Computed values

Compound  Symmetry  System  Theory  Remark  ΔH_f [eV/atom]
UCo2Pt2Sn  Imm2  1 + 1 superlattice  PET-OMat-S (machine-learned potential)  -  -0.34
PbSi5  P21/m  -  LDA  doubtful: it includes the strain energy of another functional's geometry  0.20